First-principles data

Within DFT (r2SCAN), CdZn<sub>4</sub>Se<sub>5</sub>(101) surface (I-4m2) is found to have a surface energy of 0.48 J/m². Pr<sub>2</sub>Ni<sub>10</sub>H (Cmm2) (spin polarisation off) was studied in DFT (r2SCAN), where its atomic volume equals 12.9 A^3/atom. Bi2Se (P-3m1) was studied in r2SCAN+D4, where its ρ equals 8.58 g cm⁻³, its energy relative to competing phases equals 7 meV/atom and its DOS at E<sub>F</sub> equals 0.05 per eV per atom. The (110) surface of ZrNbCu (P4/nmm) was studied in RPBE, where its RPBE-calculated hydrogen adsorption energy ΔE_H* equals -0.87 eV, its OH adsorption energy (RPBE) equals -1.66 eV and its difference in adsorption energy (H minus OH) calculated with the RPBE functional equals 0.79 eV. Within DD-RSH-CAM with spin-orbit coupling, stibnite Sb<sub>2</sub>S<sub>3</sub> (Pnma) is found to have a calculated energy gap of 1.74 eV. In the lab, Sb2S3 (Pnma) shows a band gap of 1.72 eV (orthorhombic, 298 K, direct). The (100) surface of Cu2GaAlTe4 (I-4) was studied in the study of adsorption in HSE06+D4 (starting from r2SCAN+rVV10's structures), where its ΔE_O* (HSE06+D4) equals 0.37 eV, its ΔE_S* (HSE06+D4) equals -1.36 eV and its difference in adsorption energies ΔE<sub>ads</sub>(O) − ΔE<sub>ads</sub>(S) from D4-corrected HSE06 equals 1.722 eV. Interstitial Be in Y3Ga5O12 (Ia-3d) was studied in r2SCAN, against HSE06's band edges, where its trap depth of the deepest defect level, relative to the nearest band edge equals 0.56 eV. Ru<sub>7</sub>B<sub>3</sub> (P6<sub>3</sub>mc) was studied in DFT (r2SCAN), where its bulk modulus equals 313 GPa. BaCaHgTe<sub>3</sub> (Cmcm) was studied in hybrid DFT (HSE06), where its calculated smallest valence-to-conduction band separation at the same k-point equals 1.62 eV and its calculated E<sub>gap</sub> with SO coupling equals 1.34 eV. Within DFT (r2SCAN), In<sub>2</sub>HfO<sub>5</sub>(011) surface (Pnma) is found to have a surface energy of 1.02 J/m². Sr<sub>2</sub>AuSb (Fm-3m) was studied in hybrid DFT (HSE06), where its calculated smallest valence-to-conduction band separation at the same k-point equals 0.98 eV and its calculated E<sub>gap</sub> with SO coupling equals 0.71 eV. Cu<sub>2</sub>ZnGeSeS<sub>3</sub> (Cm) was studied in hybrid DFT (HSE06), where its calculated smallest valence-to-conduction band separation at the same k-point equals 1.39 eV and its calculated E<sub>gap</sub> with SO coupling equals 1.38 eV.